Compound  Symmetry  Functional  Theoretical band gap [eV]
InPu2F8  Cm  hybrid DFT (HSE06)  0.26
MgCr2O7  P2_1  hybrid DFT (HSE06)  3.67